First-principles data

H2S/Ni(111), clean surface (non-dissociative adsorption, θ = 1.20 nm⁻²) was studied in r2SCAN+rVV10 (remark: at best metastable, as a reacted form is lower in r2SCAN+rVV10), where its shortest bond from adsorbate S to surface Ni equals 2.16 Å and its largest change in S-H bond length on adsorption equals 0.020 Å.
Within r2SCAN+rVV10, BuSH adsorbed on bare NiSi(010), in the setting Pnma, whose b is the shortest axis (non-dissociative adsorption, θ = 0.89 nm⁻²) (remark: the thin slab distorts; the surface is metastable, as it has a lower form; at best metastable, as a reacted form is lower in r2SCAN+rVV10) is found to have a shortest bond from adsorbate S to surface Ni of 2.25 Å and a largest change in S-C bond length on adsorption of 0.011 Å.